| compound | symmetry | system | functional | remark | result |
|---|---|---|---|---|---|
| CuInSTe | No. 9 | - | DFT-HSE06 | - | formation energy -0.5 eV/atom |
| TaTi2WMo2 | P4/mmm | - | DFT-PBEsol | - | elastic Debye temperature 271.2 K |
| ZrTiNbN3 (zirconium titanium niobium nitride) | No. 15 | - | DFT-r2SCAN | - | density of states within about 0.4 eV of the Fermi level 0.402 states/eV per atom |
| K2TiS3 (potassium titanium sulfide) | No. 15 | - | revPBE0 | - | computed widest gap near the Fermi level 2.918 eV; computed gap between filled and empty levels 2.918 eV |
| SrHF | No. 129 | substitutional Br on the F site (BrF), 1 of 8 replaced | optB86b-vdW | - | computed widest gap near the Fermi level 2.724 eV; computed gap between filled and empty levels 2.724 eV |
| intermetallic Ti4VGa5(110) surface | No. 123 | 3.9-Å-thick slab | DFT-r2SCAN | - | mean distance to the nearest neighbour 2.733 Å; distance between the film's outermost nuclei 2.126 Å; shortest distance between two atoms 2.725 Å |
| TiNb2Si2 | P4/mbm | - | DFT (LDA) | - | density of states within about 0.2 eV of the Fermi level 0.300 states/eV per atom |
| MnCr2O8 (manganese chromium oxide) | No. 147 | two-dimensional (2D) nanosheet, 1 ML | DFT-HSE06 | - | computed band gap 3.0 eV |
| intermetallic TiFe6Sn6 | No. 191 | neutral Fe vacancy (VFe), 39-atom supercell | DFT-PBEsol | not the ground state | density of states within about 0.4 eV of the Fermi level 0.844 states/eV per atom; spin polarisation near the Fermi level -22.23 %; net spin moment of the cell 36.54 μB; largest spin moment on one atom 2.334 μB |
| La2Ni3PtGe4 | C222 | As substituting for Ge (site 1 of 3), 1 in 12 | PET-OMAD-S (machine-learned potential) | - | substitution energy -0.3 eV |
| In7GaSe5S3 | No. 6 | two-dimensional (2D) nanosheet, 1 ML | SevenNet-0+D3(BJ) (machine-learned potential) | - | cleavage energy 0.3 J/m2 |
| CdZn3S2Se2 | No. 160 | neutral Zn vacancy (VZn) (next to 4 S), 32-atom cell, chemical potentials of the pure elements | PET-OMat-S+D3(BJ) (machine-learned potential) | - | formation energy 3.8 eV |